DFT results

At the WC level, SrYZn2Ga2 (C2/m, no. 12) shows a density of states within about 0.4 eV of the Fermi energy of 0.390 states/eV per atom.